First-principles data

compound; symmetry; case; theory; result; observed
Ba₃Au₄Al₄; Immm; -; r²SCAN; total magnetic moment per atom 0.00 μB/atom; -
Pd₅BH₄; I4; -; r²SCAN; bulk modulus B 145 GPa; -
AgCl; P6₃/mmc; (0001)-oriented surface; r²SCAN; ionisation energy 6.15 eV; AgCl (Fm-3m): ionisation energy = 6 eV (photoemission threshold)
TiMo2C2; R-3m; -; isotropic Eliashberg theory in PBEsol; superconducting Tc within the isotropic approximation to Eliashberg theory 7.7 K; -
GaSiCN; P3m1; -; G0W0@r²SCAN (with r²SCAN's spin-orbit coupling added); "calculated G0W0+SOC direct band gap 4.39 eV; lowest direct bandgap relative to the fundamental bandgap (one-shot GW with spin-orbit interaction) 0.00 eV"; -
Hf₈C₃N₄; C2/m; -; r²SCAN; ΔEf -1.50 eV per atom; -
Cs4SiTe4; P-43n; -; r²SCAN+rVV10; total magnetic moment per atom 0.00 μB/atom; -
Th2Hf2P2O5; I4/mmm; -; HSE; "calculated lowest direct bandgap 0.64 eV; calculated fundamental gap including spin–orbit effects 0.51 eV"; -